First-principles data

When CaMg2PAs (P3m1, #156) is calculated with WC, the formation energy per atom is -0.97 eV atom⁻¹.
We ran PET-OMat-S (machine-learned potential) on Zr4Nb4Sn3Ge (Amm2, #38) and found that its formation energy per atom is -0.46 eV atom⁻¹.
When AuAl6Si2 (P-62m, #189) is calculated with DFT (r2SCAN), the formation energy per atom is 0.01 eV atom⁻¹.
We ran MACE-MPA-0 (machine-learned potential) on InSbO3 (R3m, #160) and found that its formation energy per atom is -1.54 eV atom⁻¹.
We ran hybrid DFT (HSE06) on Hf2TaN2 (R3m, #160) (remark: doubtful: it includes the strain energy of another functional's geometry) and found that its formation energy per atom is -1.17 eV atom⁻¹.
When MgZr2Sn (I4/mmm) is calculated with hybrid DFT (HSE06), the formation energy per atom is -0.37 eV atom⁻¹.
When TiCu4Al (Cmmm) is calculated with r²SCAN+SOC, the formation energy per atom is -0.22 eV atom⁻¹.
We ran GAM on Ag6InSn (P-6m2, #187) and found that its formation energy per atom is -0.06 eV atom⁻¹.
We ran PET-MAD-S 1.6 (machine-learned potential) on SrCuGaN (P4/nmm, #129) and found that its formation energy per atom is -0.54 eV atom⁻¹.
When ScCuIn (F-43m) is calculated with optB88-vdW, the formation energy per atom is -0.25 eV atom⁻¹.
When GaBP2 (R3m, #160) is calculated with OFR2 (remark: doubtful: it includes the strain energy of another functional's geometry), the formation energy per atom is -0.21 eV atom⁻¹.
We ran LAK on ScHfIr2 (I4/mmm, #139) (remark: doubtful: it includes the strain energy of another functional's geometry) and found that its formation energy per atom is -1.15 eV atom⁻¹.